DFT results

TlNpSn₂I₈ (space group P2/m, no. 10) was studied in r²SCAN+U, where its theoretical least direct gap equals 2.09 eV and its theoretical band gap with spin-orbit coupling equals 1.82 eV.
Rb2NpF8 (space group I4/mmm) was studied in DFT-r2SCAN, where its sizes of spin moments (with spin-orbit coupling, Np) equals 0.84 μB and its net spin moment (with spin-orbit coupling) equals 0.90 μB per formula unit.
Y₃Ni (space group Pnma, no. 62) was studied in DFT-r2SCAN, where its mean Bader basin volume (Y) equals 24.4 Å³ and its mean Bader basin volume (Ni) equals 33.5 Å³.
Within DFT-HSE06, BiSb₃O₉ (space group P2₁/m, no. 11) is found to have a theoretical band gap of 3.7 eV.
Within r²SCAN+rVV10 shifted to the HSE06 gap, C₂HCl₅ (space group P2₁/c, no. 14) is found to have a refractive index at 589 nm (at 28° from a) of 1.65, a refractive index at 589 nm (at 47° from c) of 1.78 and a refractive index at 589 nm (along b) of 1.80.
Within r²SCAN+rVV10, C₆H₁₆Cl₂GeP₂ (space group C2/c, no. 15) is found to have a band centre from the valence band top (filled shells, H 1s) of -5.39 eV, an electrons per atom (filled shells, Cl 3p) of 5.6 and a band centre from the valence band top (filled shells, Cl 3p) of -1.58 eV.
Cu₃Te₄ (space group C2/m, no. 12) was studied in r²SCAN+rVV10, where its permittivity at 633 nm (ε1) equals -6.3 and its permittivity at 633 nm (ε2) equals 12.
YAl2Sn (space group P4/mmm) was studied in DFT-r2SCAN, where its resistivity times mean free path along worst axis equals 10.9 ×10⁻¹⁶ Ω m².